Computed values

When SnGeO4 (space group I-4m2) (+1% biaxial strain in the (001) plane) is calculated with r2SCAN, the total energy per atom referenced to zero strain is 1.780 meV/atom and the mean in-plane normal stress in the tension-positive convention is 2.651 GPa.
We ran SCAN on tetragonal bismuth oxyselenide (space group #139) (under +3.6% shear between [100] and [001]) and found that its total energy per atom referenced to zero strain is 0.793 meV/atom and its shear stress is 0.416 GPa.
We ran r2SCAN on rhombohedral ordered Ga0.25Al0.75As0.25Sb0.75 (space group #160) ([1-100] axis strained uniaxially by -3%) and found that its total energy per atom referenced to zero strain is 7.282 meV/atom and its uniaxial tensile stress (negative in compression) is -2.790 GPa.
We ran PBEsol+D3(BJ) on cubic ordered RbCl0.25Br0.75 (space group #221) (+2.4% axial strain along [110] at fixed cross-section) and found that its total energy per atom referenced to zero strain is 1.794 meV/atom and its uniaxial tensile stress (negative in compression) is 0.624 GPa.
We ran rMS-RPBEl on tetragonal SrHfO3 (space group I4/mcm) (+3% biaxial strain in the (001) plane, other dimensions held) and found that its total energy per atom referenced to zero strain is 24.00 meV/atom and its mean in-plane normal stress in the tension-positive convention is 8.952 GPa.
We ran WC on rhombohedral Al6Si5 (space group #167) ((0001) biaxial strain, ε = -1.6%) and found that its total energy per atom referenced to zero strain is 4.902 meV/atom and its mean in-plane normal stress in the tension-positive convention is -2.591 GPa.
We ran MACE-MPA-0 (machine-learned potential) on Heusler Co2FeSi ([001] axis strained uniaxially by -1.2%) and found that its total energy per atom referenced to zero strain is 0.498 meV/atom and its uniaxial tensile stress (negative in compression) is -1.254 GPa.
When rhombohedral ordered MgSe0.25Te0.75 (space group #160) ((0001) biaxial strain, ε = -0.8%) is calculated with MACE-MPA-0 (machine-learned potential), the total energy per atom referenced to zero strain is 0.942 meV/atom and the mean in-plane normal stress in the tension-positive convention is -0.591 GPa.
When orthorhombic Sc3Pt2Al (space group #71) (-3% biaxial strain in (001), no Poisson relaxation) is calculated with MACE-MPA-0 (machine-learned potential), the total energy per atom referenced to zero strain is 28.12 meV/atom and the mean in-plane normal stress in the tension-positive convention is -8.467 GPa.
We ran PBEsol on cubic Ca3PbF8 (space group #221) (+1.6% biaxial strain in (001), no Poisson relaxation) and found that its total energy per atom referenced to zero strain is 4.333 meV/atom and its mean in-plane normal stress in the tension-positive convention is 2.942 GPa.
We ran rVV10 on rhombohedral InSbGeTe4 (space group #160) ((0001) biaxial strain, ε = +1%) and found that its total energy per atom referenced to zero strain is 1.268 meV/atom and its mean in-plane normal stress in the tension-positive convention is 0.629 GPa.
We ran r2SCAN+SOC on tetragonal YRu2GeSi (space group #107) (+3% biaxial strain in (001), no Poisson relaxation) and found that its total energy per atom referenced to zero strain is 34.20 meV/atom and its mean in-plane normal stress in the tension-positive convention is 10.06 GPa.
When NiAs-type NbS (space group P63/mmc) (-2% uniaxial strain along [1-100]) is calculated with MACE-MPA-0 (machine-learned potential), the total energy per atom referenced to zero strain is 3.012 meV/atom and the uniaxial tensile stress (negative in compression) is -3.169 GPa.
We ran PET-OMat-S (machine-learned potential) on trigonal VTi2SiC4 (space group #156) ([11-20] axis strained uniaxially by -0.5%) and found that its total energy per atom referenced to zero strain is 0.183 meV/atom and its uniaxial tensile stress (negative in compression) is -1.015 GPa.
We ran BEEF-vdW on rhombohedral gallium oxide (space group #160) ((0001) biaxial strain, ε = -1%) and found that its total energy per atom referenced to zero strain is 3.198 meV/atom and its mean in-plane normal stress in the tension-positive convention is -4.536 GPa.
When orthorhombic bismuth indate (space group #33) ((001) biaxial strain, ε = +1.2%) is calculated with PBEsol, the total energy per atom referenced to zero strain is 2.315 meV/atom and the mean in-plane normal stress in the tension-positive convention is 2.219 GPa.
We ran GFN1-xTB (tight binding) on orthorhombic Al6PAs5 (space group #21) (+1.5% biaxial strain in (001), no Poisson relaxation) and found that its total energy per atom referenced to zero strain is 4.280 meV/atom and its mean in-plane normal stress in the tension-positive convention is 2.042 GPa.
When cubic SiN2 (space group #205) ([110] axis strained uniaxially by +1%) is calculated with PBEsol, the total energy per atom referenced to zero strain is 1.772 meV/atom and the uniaxial tensile stress (negative in compression) is 7.711 GPa.
We ran PBEsol+D3 on cubic boron nitride (space group #216) ([001] axis strained uniaxially by +1.2%) and found that its total energy per atom referenced to zero strain is 1.962 meV/atom and its uniaxial tensile stress (negative in compression) is 8.953 GPa.
We ran r2SCAN on trigonal Na3In2GaO6 (space group #162) (+2% axial strain along [0001] at fixed cross-section) and found that its total energy per atom referenced to zero strain is 3.249 meV/atom and its uniaxial tensile stress (negative in compression) is 4.285 GPa.
When tetragonal CaAg2Ge2 (space group #139) ([110] axis strained uniaxially by -1%) is calculated with PET-MAD-S 1.6 (machine-learned potential), the total energy per atom referenced to zero strain is 0.402 meV/atom and the uniaxial tensile stress (negative in compression) is -0.643 GPa.
When tetragonal Hf2Pd3Ag (space group #99) ([001] axis strained uniaxially by +0.5%) is calculated with PET-OMat-S (machine-learned potential), the total energy per atom referenced to zero strain is 0.231 meV/atom and the uniaxial tensile stress (negative in compression) is 0.816 GPa.
When zincblende Si0.5Ge0.5 ((111) biaxial strain, ε = +3.6%) is calculated with PBEsol, the total energy per atom referenced to zero strain is 30.76 meV/atom and the mean in-plane normal stress in the tension-positive convention is 5.981 GPa.
We ran PET-OMAD-S (machine-learned potential) on tetragonal dimanganese phosphide (space group #140) (under +1.2% shear between [001] and [110]) and found that its total energy per atom referenced to zero strain is 0.504 meV/atom and its shear stress is 1.410 GPa.